V_O defect in the interface region of a-Al2O3 on a-InGa3Zn2O8, site with 2 Al and 1 Ga neighbors in amorphous Al2O3, 1.2 Å away from interface 1 / HISS (remark: one site in one model; shallow levels aren't counted; a nearby site is lower; a lower state of another sort isn't counted; includes a wider rearrangement of the stack; a lower structure may be missing) / stable charge state at the VBM of amorphous InGa3Zn2O8 2 e / most stable charge state when EF lies at the CBM of a-InGa3Zn2O8 0.00 e